ZnMg4STe2Se2 (space group P1) / SCAN0 / strong-absorption edge at α = 10 × 10⁴ cm⁻¹ 4.958 eV / reflectivity at 589 nm 13.81 % / refractive index n (λ = 589 nm) 2.183 / imaginary refractive index (589 nm) 0.000 / refractive index n (λ = 193 nm) 3.228 / imaginary refractive index (193 nm) 1.330
HfRhAl (space group Pnma), In substituting for Al, 1 in 8 / hybrid DFT (HSE06) / substitution energy E_sub 1.02 eV
SnGaZr4N2 (space group P-6m2), neutral gallium on the zirconium site (site 1 of 2), 32-atom cell / HSE12s / near-Fermi-level density of states (DOS, window half-width ≈ 0.4 eV) 0.348 states/eV per atom
kyanite (Al2SiO5) / vdW-DF2 / calculated largest energy gap near the Fermi level 6.015 eV / calculated highest occupied to lowest unoccupied eigenvalue gap 6.015 eV [measured: band gap = 9.4 eV (kyanite, 300 K, normal-incidence specular reflectance)]
BiSb7O14 (space group P1) / hybrid DFT (HSE06) / median energy of optical transitions 7.669 eV
Sn2SSe2Te (space group C2/m), Cl substituting for Te, 1 in 4 / DFT (r2SCAN) / a 13.15 Å / lattice parameter b 7.780 Å / c lattice constant 7.714 Å / mean dopant–neighbour distance over the 3 closest atoms 2.852 Å / relative change in volume per atom -1.561 %
NiZr8 (space group I4/mmm) / TASK / near-Fermi-level density of states (DOS, window half-width ≈ 0.4 eV) 1.284 states/eV per atom
ordered W1.5Mo1.5Pt (space group P-4m2), neutral missing platinum atom (next to 4 Mo and 8 W), 32-atom cell, from the pure elements / DFT-PBEsol / ΔEf 4.42 eV
TiSrN2, (100) surface slab, about 10 Å thick, with Zr for the outermost Ti / hybrid DFT (HSE06) / calculated bandgap 2.11 eV
InYSe3 (space group P3m1), neutral missing indium atom, 35-atom cell, from the pure elements / r2SCAN+D3(BJ) (remark: doubtful) / ΔEf 4.36 eV
Ba2NF (space group R-3m), (10-10)-oriented surface, 10.2 Å film / PBEsol+D3(BJ) / vacuum work function 1.91 eV
Mg2Rh9Zn (space group P4/mmm), Cu substituting for Rh (site 1 of 4), 1 in 36 / DFT (r2SCAN) / substitution energy E_sub 0.11 eV
Hf2PSe (space group R3m), (11-20)-oriented surface, 5.4 Å film / r2SCAN+rVV10 / near-Fermi-level density of states (DOS, window half-width ≈ 0.2 eV) 0.436 states/eV per atom
HoH2O2Cl (space group P2_1/m) / PBEsol+U / total magnetic moment per atom 0.67 μ_B/atom
BiLaBa (space group I4/mmm), (100)-oriented surface, 4.9 Å film / r2SCAN+D4+SOC / calculated bandgap 0.00 eV
AlB2-type Zn2Sc, (11-20)-oriented surface, 10.7 Å film / hybrid DFT (HSE06) (remark: doubtful: it includes the strain energy of another functional's geometry) / surface energy 1.58 J m⁻²